Simulation summary

* cobalt oxide (Co$_2$O$_3$) (space group Pbcn, orthorhombic): r2SCAN+U theoretical band gap 2.29 eV; vs expt.: Co2O3 (phase not stated): band gap 1.8 eV (approximate value)
* LiBe$_2$(BO$_3$)F$_2$ (space group C2, monoclinic): HSE06 theoretical band gap 8.14 eV
* Cs2AgCuBr6 (space group I4/mmm): HSEsol theoretical band gap 0.33 eV
* SbAsTe$_3$ (space group R3m, rhombohedral): HSE06 theoretical band gap 0.51 eV